Calculated properties

We ran HSE06 on Ca2Zn2Al in Immm, no. 71 and found that its lowest optical phonon at the zone centre (negative if imaginary) is 100.3 cm⁻¹.
We ran PBEsol on Si7C5 in P31m, no. 157 and found that its calculated band gap is 1.3 eV.
We ran PBEsol on IrRh2Zn in Cmmm, no. 65 and found that its lattice constant a is 5.333 Å, its lattice constant b is 7.564 Å, its lattice constant c is 2.691 Å, its density is 14.18 g/cm³ and its mean distance to the nearest neighbour is 2.666 Å.
When Li2PtO3 in C2/m, no. 12 is calculated with r²SCAN+D3(BJ), the volume is 9 Å³ per atom.
When ScTiZr6Cu4 in I4mm, no. 107 ((001)-plane biaxial strain: -2.4%) is calculated with r2SCAN, the lowest optical phonon at the zone centre (negative if imaginary) is 72.69 cm⁻¹.
When MgGa2SiO6 in R3, no. 146 is calculated with r²SCAN+D3(BJ) (remark: without LO-TO splitting), the top optical phonon is 750 cm⁻¹.
When In4GaPAs4 in Imm2 (-2.4% uniaxial strain along [010], other dimensions held) is calculated with PBEsol (remark: without LO-TO splitting), the top optical phonon is 320 cm⁻¹.
We ran PBEsol on cubic perovskite BaMoO3 in Pm-3m, no. 221 ((001)-plane biaxial strain: +2.4%) and found that its density of states within about 0.2 eV of the Fermi level is 0.391 states/eV per atom and its mean in-plane stress, positive in tension is 8.135 GPa.
We ran PBEsol on L12 Pt3In in Pm-3m and found that its density of states within about 0.2 eV of the Fermi level is 0.745 states/eV per atom, its mean Fermi velocity is 3.981 10⁵ m/s, its Drude plasma energy (mean over directions) is 4.945 eV and its resistivity times mean free path, ρλ (mean over directions) is 9.432 10⁻¹⁶ Ω m².
When CuAuZnGeS4 in I-4, no. 82 is calculated with OFR2 (remark: doubtful: the cell and its end members may not have kept one structure), the energy of mixing from Cu2ZnGeS4 and Au2ZnGeS4 in the I-4 structure is 11.32 meV/atom.
When Ta5WCN5 in P3m1 is calculated with BEEF-vdW, the energy of formation is -0.8 eV per atom.
We ran PBEsol0 on MgInAlO4 in R3m, no. 160 (+1% [0001] uniaxial strain) and found that its calculated smallest direct gap is 5.110 eV.
When 2H delafossite AgAlO2 is calculated with PBEsol (remark: doubtful), the hole mass (harmonic mean over directions) is 3.197 m_e.
When NbVB8 in C2/m, no. 12 (under 12 GPa) is calculated with r2SCAN, the calculated band gap is 0.0 eV.
We ran DD-RSH-CAM on Rb3K3OSe2 in Fmm2, no. 42 and found that its calculated smallest direct gap is 3.174 eV.
We ran PBEsol on PtNi2Si in I4/mcm, no. 140 and found that its bulk modulus is 238 GPa.
When Zn3Se2Te in Imm2, no. 44 is calculated with PBEsol, the calculated smallest direct gap is 0.997 eV.
When LiNO3 in R-3c, no. 167 is calculated with MACE-MPA-0+D3(BJ) (machine-learned potential), the volume is 10 Å³ per atom.
When CsK2ScP2O8 in P-3m1 is calculated with r2SCAN, the static permittivity is 9.
When Li2NaTa3O9 in P-3m1, no. 164 is calculated with PBEsol, the mean electron mass is 0.42 electron masses.
When ZrTiPbO2 in Cmcm, no. 63 is calculated with HSE06, the volume is 16 Å³ per atom.
When CaLaIr2Sn2 in P4mm, no. 99 is calculated with PET-MAD-S 1.6 (machine-learned potential), the highest zone-centre vibration of the computed cell is 200.3 cm⁻¹.
We ran PET-OMat-S (machine-learned potential) on ScGa5N6 in P-4m2 and found that its volume is 12 Å³ per atom.
When SrMg2In2 in I4/mmm, no. 139 is calculated with r2SCAN, the volume is 28 Å³ per atom.
When YTaAs in I4/mmm, no. 139 (biaxially strained by +2.25% in the (001) plane, cell otherwise fixed) is calculated with r2SCAN, the density of states within about 0.2 eV of the Fermi level is 0.598 states/eV per atom, the energy relative to the unstrained cell is 19.36 meV/atom and the mean in-plane stress, positive in tension is 6.335 GPa.
We ran r²SCAN+rVV10 on bcc W (under uniaxial strain of +1% in the [111] direction, other dimensions fixed) and found that its resistivity times mean free path, ρλ (in the basal plane) is 8.751 10⁻¹⁶ Ω m², its resistivity times mean free path, ρλ (along c) is 8.833 10⁻¹⁶ Ω m², its energy relative to the unstrained cell is 2.229 meV/atom and its uniaxial stress, positive in tension is 4.658 GPa.
We ran LAK on L12 Mn3Ge in Pm-3m, no. 221 ((001)-plane biaxial strain: +1%) and found that its net moment is 2.9 μB per atom. Measurements on unstrained Mn3Ge (D0_22, I4/mmm) find a saturation moment per atom of 0.23 μB (298 K, composition Mn3.4Ge).
We ran HSE06 on CdPtNiPb in F-43m, no. 216 (remark: without LO-TO splitting) and found that its top optical phonon is 134 cm⁻¹.
When Hf4RhPd in P4/mmm, no. 123 is calculated with r²SCAN+SOC, the volume is 19 Å³ per atom.
We ran PBEsol on AgHfSb in P4/nmm, no. 129 and found that its lowest optical phonon at the zone centre (negative if imaginary) is 66.58 cm⁻¹.
When Al4NP3 in P-4m2 is calculated with PBEsol, the bulk modulus is 102 GPa.
We ran revPBE0 on ordered In0.8Al0.2As in Imm2, no. 44 and found that its calculated smallest direct gap is 1.330 eV.